Ga on As's site next to Si on As's site in zinc-blende GaAs (space group F-43m) (in its lowest form at each charge) was studied in HSE06 (remark: the spin is unsure), where its ΔE^f (q = +1, E<sub>F</sub> = E<sub>v</sub>, hydrostatic, ΔV/V<sub>0</sub> = -1.5%) equals 59 meV, its ΔE^f (q = +1, E<sub>F</sub> = E<sub>v</sub>, hydrostatic, ΔV/V<sub>0</sub> = +1.5%) equals -66 meV, its strain-induced shift in formation energy for the lowest-energy defect orientation, uniaxial stress along [110], -1% strain, q = +1, E<sub>F</sub> = E<sub>VBM</sub> equals 28 meV and its strain-induced shift in formation energy for the lowest-energy defect orientation, uniaxial stress along [110], +1% strain, q = +1, E<sub>F</sub> = E<sub>VBM</sub> equals -7 meV.
Cd<sub>Ge</sub> in diamond-cubic germanium (most favourable atomic arrangement for each defect charge) was studied in HSE06, where its ΔE^f (q = -1, E<sub>F</sub> = E<sub>v</sub>, hydrostatic, ΔV/V<sub>0</sub> = -1.5%) equals 79 meV, its ΔE^f (q = -1, E<sub>F</sub> = E<sub>v</sub>, hydrostatic, ΔV/V<sub>0</sub> = +1.5%) equals -79 meV, its change in defect formation energy at -2% biaxial strain in the (001) plane, most favorable orientation, charge state -1, Fermi level at the VBM equals -42 meV, its change in defect formation energy at +2% biaxial strain in the (001) plane, most favorable orientation, charge state -1, Fermi level at the VBM equals -397 meV, its strain-induced shift in formation energy for the lowest-energy defect orientation, uniaxial stress along [110], -1% strain, q = -1, E<sub>F</sub> = E<sub>VBM</sub> equals -83 meV and its strain-induced shift in formation energy for the lowest-energy defect orientation, uniaxial stress along [110], +1% strain, q = -1, E<sub>F</sub> = E<sub>VBM</sub> equals -102 meV.
The N<sub>O</sub>-Sb<sub>Sn</sub> complex in rutile tin dioxide (space group P4<sub>2</sub>/mnm) (most favourable atomic arrangement for each defect charge) was studied in HSE06 (remark: not checked against measurements), where its formation energy change ΔE<sub>form</sub> of the defect in charge state 0 for a -1.5% hydrostatic change in cell volume equals -10 meV, its formation energy change ΔE<sub>form</sub> of the defect in charge state 0 for a +1.5% hydrostatic change in cell volume equals 9 meV, its change in defect formation energy at -2% biaxial strain in the (001) plane for charge state 0 equals -10 meV, its change in defect formation energy at +2% biaxial strain in the (001) plane for charge state 0 equals 2 meV, its change in defect formation energy at -1% strain under uniaxial stress along [100], charge state 0 equals 0 meV and its change in defect formation energy at +1% strain under uniaxial stress along [100], charge state 0 equals 1 meV.
Within HSE06, the Ga<sub>Si</sub>-S<sub>Si</sub> complex in diamond cubic silicon (space group Fd-3m) (most favourable atomic arrangement for each defect charge) is found to have a ΔE^f (q = +1, E<sub>F</sub> = E<sub>v</sub>, hydrostatic, ΔV/V<sub>0</sub> = -1.5%) of 26 meV, a ΔE^f (q = +1, E<sub>F</sub> = E<sub>v</sub>, hydrostatic, ΔV/V<sub>0</sub> = +1.5%) of -28 meV, a change in defect formation energy at -2% biaxial strain in the (001) plane, most favorable orientation, charge state +1, Fermi level at the VBM of 124 meV, a change in defect formation energy at +2% biaxial strain in the (001) plane, most favorable orientation, charge state +1, Fermi level at the VBM of 106 meV, a strain-induced shift in formation energy for the lowest-energy defect orientation, uniaxial stress along [110], -1% strain, q = +1, E<sub>F</sub> = E<sub>VBM</sub> of 80 meV and a strain-induced shift in formation energy for the lowest-energy defect orientation, uniaxial stress along [110], +1% strain, q = +1, E<sub>F</sub> = E<sub>VBM</sub> of 24 meV.
The N<sub>C</sub>-S<sub>C</sub> complex in 4H-silicon carbide (most favourable atomic arrangement for each defect charge) was studied in HSE06 (remark: not checked against measurements), where its formation energy change ΔE<sub>form</sub> of the defect in charge state 0 for a -1.5% hydrostatic change in cell volume equals 212 meV, its formation energy change ΔE<sub>form</sub> of the defect in charge state 0 for a +1.5% hydrostatic change in cell volume equals -211 meV, its change in defect formation energy at -2% biaxial strain in the (001) plane for charge state 0 equals 557 meV, its change in defect formation energy at +2% biaxial strain in the (001) plane for charge state 0 equals -863 meV, its E<sub>form</sub>(ε = -1%) − E<sub>form</sub>(ε = 0), uniaxial σ ∥ [100], q = 0, lowest-energy orientation equals 69 meV and its E<sub>form</sub>(ε = +1%) − E<sub>form</sub>(ε = 0), uniaxial σ ∥ [100], q = 0, lowest-energy orientation equals -180 meV.
Sn<sub>Al</sub> in rhombohedral lanthanum aluminate (most favourable atomic arrangement for each defect charge) was studied in HSE06 (remark: rough, as the host's stress is far from linear; not checked against measurements), where its ΔE^f (q = -1, E<sub>F</sub> = E<sub>v</sub>, hydrostatic, ΔV/V<sub>0</sub> = -1.5%) equals 451 meV and its ΔE^f (q = -1, E<sub>F</sub> = E<sub>v</sub>, hydrostatic, ΔV/V<sub>0</sub> = +1.5%) equals -447 meV.
The F<sub>O</sub>-Sc<sub>Hf</sub> complex in o-hafnium oxide (space group Pca2<sub>1</sub>) (most favourable atomic arrangement for each defect charge) was studied in HSE06 (remark: not checked against measurements), where its ΔE^f (q = -2, E<sub>F</sub> = E<sub>v</sub>, hydrostatic, ΔV/V<sub>0</sub> = -1.5%) equals 105 meV, its ΔE^f (q = -2, E<sub>F</sub> = E<sub>v</sub>, hydrostatic, ΔV/V<sub>0</sub> = +1.5%) equals -108 meV, its strain-induced shift in formation energy under -2% in-plane biaxial strain on (001), q = -2, E<sub>F</sub> = E<sub>VBM</sub> equals -134 meV, its strain-induced shift in formation energy under +2% in-plane biaxial strain on (001), q = -2, E<sub>F</sub> = E<sub>VBM</sub> equals -41 meV, its formation energy change ΔE<sub>form</sub> at the VBM for defect charge -2 (uniaxial stress ∥ [100], -1% strain) equals -43 meV and its formation energy change ΔE<sub>form</sub> at the VBM for defect charge -2 (uniaxial stress ∥ [100], +1% strain) equals 28 meV.
Within HSE06, the Ca<sub>Ga</sub>-Sn<sub>Ga</sub> complex in beta-gallium oxide (space group C2/m) (most favourable atomic arrangement for each defect charge) (remark: not checked against measurements) is found to have a formation energy change ΔE<sub>form</sub> of the defect in charge state 0 for a -1.5% hydrostatic change in cell volume of 309 meV, a formation energy change ΔE<sub>form</sub> of the defect in charge state 0 for a +1.5% hydrostatic change in cell volume of -305 meV, a change in defect formation energy at -2% biaxial strain in the (001) plane for charge state 0 of 609 meV, a change in defect formation energy at +2% biaxial strain in the (001) plane for charge state 0 of -639 meV, a change in defect formation energy at -1% strain under uniaxial stress along [100], charge state 0 of 64 meV and a change in defect formation energy at +1% strain under uniaxial stress along [100], charge state 0 of -64 meV.
The C<sub>N</sub>-Mg<sub>Al</sub> complex in wurtzite aluminum nitride (most favourable atomic arrangement for each defect charge) was studied in HSE06 (remark: not checked against measurements), where its ΔE^f (q = -1, E<sub>F</sub> = E<sub>v</sub>, hydrostatic, ΔV/V<sub>0</sub> = -1.5%) equals 172 meV, its ΔE^f (q = -1, E<sub>F</sub> = E<sub>v</sub>, hydrostatic, ΔV/V<sub>0</sub> = +1.5%) equals -173 meV, its strain-induced shift in formation energy under -2% in-plane biaxial strain on (001), q = -1, E<sub>F</sub> = E<sub>VBM</sub> equals 690 meV, its strain-induced shift in formation energy under +2% in-plane biaxial strain on (001), q = -1, E<sub>F</sub> = E<sub>VBM</sub> equals -698 meV, its strain-induced shift in formation energy for the lowest-energy defect orientation, uniaxial stress along [100], -1% strain, q = -1, E<sub>F</sub> = E<sub>VBM</sub> equals 126 meV and its strain-induced shift in formation energy for the lowest-energy defect orientation, uniaxial stress along [100], +1% strain, q = -1, E<sub>F</sub> = E<sub>VBM</sub> equals -128 meV.
A substitutional vanadium impurity at the indium site in zinc-blende indium phosphide (most favourable atomic arrangement for each defect charge) was studied in HSE06, where its formation energy change ΔE<sub>form</sub> of the defect in charge state 0 for a -1.5% hydrostatic change in cell volume equals -65 meV, its formation energy change ΔE<sub>form</sub> of the defect in charge state 0 for a +1.5% hydrostatic change in cell volume equals 62 meV, its change in defect formation energy at -2% biaxial strain in the (001) plane for charge state 0 equals -88 meV, its change in defect formation energy at +2% biaxial strain in the (001) plane for charge state 0 equals 72 meV, its change in defect formation energy at -1% strain under uniaxial stress along [110], charge state 0 equals -21 meV and its change in defect formation energy at +1% strain under uniaxial stress along [110], charge state 0 equals 18 meV.
Within HSE06, the Ga<sub>Si</sub>-Ga<sub>Si</sub> complex in α-quartz silica (space group P3<sub>2</sub>21) (most favourable atomic arrangement for each defect charge) (remark: the pair may not be bound; not checked against measurements) is found to have a ΔE^f (q = -2, E<sub>F</sub> = E<sub>v</sub>, hydrostatic, ΔV/V<sub>0</sub> = -1.5%) of 51 meV, a ΔE^f (q = -2, E<sub>F</sub> = E<sub>v</sub>, hydrostatic, ΔV/V<sub>0</sub> = +1.5%) of -50 meV, a strain-induced shift in formation energy under -2% in-plane biaxial strain on (001), q = -2, E<sub>F</sub> = E<sub>VBM</sub> of 156 meV, a strain-induced shift in formation energy under +2% in-plane biaxial strain on (001), q = -2, E<sub>F</sub> = E<sub>VBM</sub> of -176 meV, a strain-induced shift in formation energy for the lowest-energy defect orientation, uniaxial stress along [100], -1% strain, q = -2, E<sub>F</sub> = E<sub>VBM</sub> of 27 meV and a strain-induced shift in formation energy for the lowest-energy defect orientation, uniaxial stress along [100], +1% strain, q = -2, E<sub>F</sub> = E<sub>VBM</sub> of -78 meV.
The Cl<sub>O</sub>-N<sub>O</sub> complex in corundum (alumina) (most favourable atomic arrangement for each defect charge) was studied in HSE06 (remark: the supercell may bias an open shell's anisotropy; not checked against measurements), where its ΔE^f (q = +1, E<sub>F</sub> = E<sub>v</sub>, hydrostatic, ΔV/V<sub>0</sub> = -1.5%) equals 331 meV, its ΔE^f (q = +1, E<sub>F</sub> = E<sub>v</sub>, hydrostatic, ΔV/V<sub>0</sub> = +1.5%) equals -324 meV, its strain-induced shift in formation energy under -2% in-plane biaxial strain on (001), q = +1, E<sub>F</sub> = E<sub>VBM</sub> equals 748 meV, its strain-induced shift in formation energy under +2% in-plane biaxial strain on (001), q = +1, E<sub>F</sub> = E<sub>VBM</sub> equals -524 meV, its strain-induced shift in formation energy for the lowest-energy defect orientation, uniaxial stress along [100], -1% strain, q = +1, E<sub>F</sub> = E<sub>VBM</sub> equals 116 meV and its strain-induced shift in formation energy for the lowest-energy defect orientation, uniaxial stress along [100], +1% strain, q = +1, E<sub>F</sub> = E<sub>VBM</sub> equals -99 meV.
Within HSE06, the Al<sub>Zr</sub>-Ta<sub>Hf</sub> complex in HZO (space group Pc) (ordered alloy, lowest-energy configuration for each charge state) (remark: not checked against measurements) is found to have a formation energy change ΔE<sub>form</sub> of the defect in charge state 0 for a -1.5% hydrostatic change in cell volume of -136 meV, a formation energy change ΔE<sub>form</sub> of the defect in charge state 0 for a +1.5% hydrostatic change in cell volume of 110 meV, a change in defect formation energy at -2% biaxial strain in the (001) plane for charge state 0 of -312 meV, a change in defect formation energy at +2% biaxial strain in the (001) plane for charge state 0 of 95 meV, a change in defect formation energy at -1% strain under uniaxial stress along [100], charge state 0 of 9 meV and a change in defect formation energy at +1% strain under uniaxial stress along [100], charge state 0 of -31 meV.
Within HSE06, Al on C's site next to Be on C's site in C (space group Fd-3m) (in its lowest form at each charge) is found to have a formation energy change ΔE<sub>form</sub> of the defect in charge state 0 for a -1.5% hydrostatic change in cell volume of 417 meV, a formation energy change ΔE<sub>form</sub> of the defect in charge state 0 for a +1.5% hydrostatic change in cell volume of -414 meV, a change in defect formation energy at -2% biaxial strain in the (001) plane, most favorable orientation, charge state 0 of 830 meV, a change in defect formation energy at +2% biaxial strain in the (001) plane, most favorable orientation, charge state 0 of -1090 meV, an E<sub>form</sub>(ε = -1%) − E<sub>form</sub>(ε = 0), uniaxial σ ∥ [110], q = 0, lowest-energy orientation of 138 meV and an E<sub>form</sub>(ε = +1%) − E<sub>form</sub>(ε = 0), uniaxial σ ∥ [110], q = 0, lowest-energy orientation of -383 meV.
The N<sub>O</sub>-N<sub>O</sub> complex in bixbyite yttrium oxide (most favourable atomic arrangement for each defect charge) was studied in HSE06 (remark: the supercell may bias an open shell's anisotropy; not checked against measurements), where its ΔE^f (q = +3, E<sub>F</sub> = E<sub>v</sub>, hydrostatic, ΔV/V<sub>0</sub> = -1.5%) equals 173 meV, its ΔE^f (q = +3, E<sub>F</sub> = E<sub>v</sub>, hydrostatic, ΔV/V<sub>0</sub> = +1.5%) equals -179 meV, its change in defect formation energy at -2% biaxial strain in the (001) plane, most favorable orientation, charge state +3, Fermi level at the VBM equals 133 meV, its change in defect formation energy at +2% biaxial strain in the (001) plane, most favorable orientation, charge state +3, Fermi level at the VBM equals -211 meV, its strain-induced shift in formation energy for the lowest-energy defect orientation, uniaxial stress along [110], -1% strain, q = +3, E<sub>F</sub> = E<sub>VBM</sub> equals -3 meV and its strain-induced shift in formation energy for the lowest-energy defect orientation, uniaxial stress along [110], +1% strain, q = +3, E<sub>F</sub> = E<sub>VBM</sub> equals -57 meV.
Within HSE06, Nb on Ge's site in rutile GeO2 (space group P42/mnm) (in its lowest form at each charge) (remark: not checked against measurements) is found to have a ΔE^f (q = +1, E<sub>F</sub> = E<sub>v</sub>, hydrostatic, ΔV/V<sub>0</sub> = -1.5%) of 169 meV, a ΔE^f (q = +1, E<sub>F</sub> = E<sub>v</sub>, hydrostatic, ΔV/V<sub>0</sub> = +1.5%) of -160 meV, a strain-induced shift in formation energy under -2% in-plane biaxial strain on (001), q = +1, E<sub>F</sub> = E<sub>VBM</sub> of 249 meV, a strain-induced shift in formation energy under +2% in-plane biaxial strain on (001), q = +1, E<sub>F</sub> = E<sub>VBM</sub> of -219 meV, a formation energy change ΔE<sub>form</sub> at the VBM for defect charge +1 (uniaxial stress ∥ [100], -1% strain) of 25 meV and a formation energy change ΔE<sub>form</sub> at the VBM for defect charge +1 (uniaxial stress ∥ [100], +1% strain) of -39 meV.
The Si<sub>La</sub>-Sr<sub>La</sub> complex in hexagonal lanthanum oxide (most favourable atomic arrangement for each defect charge) was studied in HSE06 (remark: not checked against measurements), where its formation energy change ΔE<sub>form</sub> of the defect in charge state 0 for a -1.5% hydrostatic change in cell volume equals -29 meV, its formation energy change ΔE<sub>form</sub> of the defect in charge state 0 for a +1.5% hydrostatic change in cell volume equals 4 meV, its change in defect formation energy at -2% biaxial strain in the (001) plane for charge state 0 equals -594 meV, its change in defect formation energy at +2% biaxial strain in the (001) plane for charge state 0 equals 325 meV, its E<sub>form</sub>(ε = -1%) − E<sub>form</sub>(ε = 0), uniaxial σ ∥ [100], q = 0, lowest-energy orientation equals -49 meV and its E<sub>form</sub>(ε = +1%) − E<sub>form</sub>(ε = 0), uniaxial σ ∥ [100], q = 0, lowest-energy orientation equals 24 meV.
Within HSE06, the Al<sub>Si</sub>-V<sub>N</sub> complex in disilicon dinitride oxide (space group Cmc2<sub>1</sub>) (most favourable atomic arrangement for each defect charge) (remark: the pair may not be bound; not checked against measurements) is found to have a ΔE^f (q = -2, E<sub>F</sub> = E<sub>v</sub>, hydrostatic, ΔV/V<sub>0</sub> = -1.5%) of 141 meV, a ΔE^f (q = -2, E<sub>F</sub> = E<sub>v</sub>, hydrostatic, ΔV/V<sub>0</sub> = +1.5%) of -141 meV, a strain-induced shift in formation energy under -2% in-plane biaxial strain on (001), q = -2, E<sub>F</sub> = E<sub>VBM</sub> of 597 meV, a strain-induced shift in formation energy under +2% in-plane biaxial strain on (001), q = -2, E<sub>F</sub> = E<sub>VBM</sub> of -625 meV, a formation energy change ΔE<sub>form</sub> at the VBM for defect charge -2 (uniaxial stress ∥ [100], -1% strain) of 109 meV and a formation energy change ΔE<sub>form</sub> at the VBM for defect charge -2 (uniaxial stress ∥ [100], +1% strain) of -128 meV.